Computed values

| formula | symmetry | case | functional | defect formation energy [eV] |
|---|---|---|---|---|
| Ag-Al compound AgAl | P6̄m2, #187 | neutral point defect Alᵢ, biaxially strained by +0.8% in the (0001) plane, supercell of 36 atoms, silver-rich | PBEsol | 3.48 |